1. NaI (Fm-3m), at 1.5 GPa: PBE electron effective mass 0.27 m₀
2. NaN3 (R-3m), +3% uniaxial strain along [0001]: r2SCAN electron effective mass 1.48 m₀
3. fluorite CeO2, at 10 GPa: PBEsol (remark: doubtful) electron effective mass 2.87 m₀
4. rocksalt CsF, -3% biaxial strain in the (001) plane: LDA electron effective mass 0.56 m₀
5. CaZn2P2 (P-3m1): PBE electron effective mass 0.33 m₀
6. GaScN2 (R3m): PBEsol electron effective mass 0.22 m₀
7. rocksalt BaS, +2% biaxial strain in the (001) plane: PBE+D3(BJ) (remark: doubtful) electron effective mass 0.44 m₀
8. alpha-quartz SiO2 (P3121), -1% biaxial strain in the (0001) plane: PBEsol electron effective mass 0.49 m₀; vs measured: SiO2 (amorphous): electron mass 0.5 m_e (film, tunnelling effective mass, thermally grown thin oxide, Fowler-Nordheim tunnelling)
9. zincblende SiC, +0.8% uniaxial strain along [110]: PBEsol (remark: doubtful: differences from other cells or methods may come from unequal k-meshes, smearings or other settings) electron effective mass 0.29 m₀; vs measured: unstrained SiC (3C, F-43m): electron mass 0.32 m_e (conductivity)
10. α-B6O, -3% biaxial strain in the (0001) plane: PBE+D3 electron effective mass 0.34 m₀
11. CdZn3O4 (P-43m), on the lattice of MgZn3O4: MS2 electron effective mass 0.07 m₀
12. zinc-blende BP (F-43m): r2SCAN+D3(BJ) electron effective mass 0.30 m₀; vs measured: electron mass 0.67 m_e (zincblende, 300 K)
13. GaAlN2 (P3m1), +2.4% biaxial strain in the (0001) plane: PBEsol electron effective mass 0.22 m₀
14. PbFI (P4/nmm): LDA electron effective mass 0.34 m₀
15. Na5LiS3 (Imm2): PBEsol electron effective mass 0.29 m₀
16. TiSi3C4 (P-4m2), +1% biaxial strain in the (001) plane: r2SCAN electron effective mass 0.38 m₀
17. B4 MgSe, -1% biaxial strain in the (0001) plane: PBE electron effective mass 0.20 m₀
18. hexagonal Na3Sb (P63/mmc), +2% biaxial strain in the (0001) plane: rSCAN electron effective mass 0.10 m₀
19. GeSi3 (P3m1), -1.6% biaxial strain in the (0001) plane: r2SCAN (remark: doubtful) electron effective mass 0.24 m₀
20. cubic perovskite CsCdBr3: PBEsol electron effective mass 0.14 m₀
21. Li3As (P63/mmc), on the lattice of Li3P: PBEsol electron effective mass 0.26 m₀
22. Ga2AlSb3 (I-4m2): GLLB-SC electron effective mass 0.05 m₀
23. NaMgAs (P4/nmm), +1% biaxial strain in the (001) plane: LDA electron effective mass 0.11 m₀
24. GaAlP2 (P-4m2): LDA (remark: doubtful) electron effective mass 0.43 m₀